Computed values

Calculations on a C dangling bond (backed by three Si, a C adatom over a second-layer C) near the interface of nitrided SiO2 on the polar faces of 4H-SiC (0.5 Å into the amorphous SiO2 from interface 1, the Si face, (0001), of 4H-SiC against nitrided SiO2, total charge +1, reaction: C-H + H in a bond of the channel → bare C + H2) with HISS (remark: one path at one site in one model; the bonds that change differ from those named; an end point may not be fully relaxed; more than one step, with one saddle converged; the same calculation in HSE06 missed its lab check) yield an energy of the transition state relative to the neutral dangling bond alone, H2 in the gas and a hole at the valence edge of 4H-SiC of -1.32 eV.